Calculations on a substrate-free layer, 0.73 nm thick, parallel to the (110) plane of nickel [No. 225] (6-atomic-layer-thick film) with DFT-PBEsol yield a relaxed d_1,2 (top layer = 1) of 1.104 Å, a relaxed d_2,3 (top layer = 1) of 1.247 Å and a relaxed d_3,4 (top layer = 1) of 1.223 Å.
With DFT-r2SCAN, we obtain for a free-standing 0.42 nm thick (01-12) film of Pt2Al3 [P-3m1] (6 atomic layers) a relaxed d_1,2 (top layer = 1) of 0.194 Å, a relaxed d_2,3 (top layer = 1) of 0.275 Å and a relaxed d_3,4 (top layer = 1) of 1.407 Å.
Calculations on a free-standing 1.1 nm thick (100) film of AuAl2 [Fm-3m] (7 atomic layers, both faces Al-terminated) with DFT-r2SCAN yield a relaxed d_1,2 (top layer = 1) of 1.472 Å, a relaxed d_2,3 (top layer = 1) of 1.489 Å and a relaxed d_3,4 (top layer = 1) of 1.530 Å.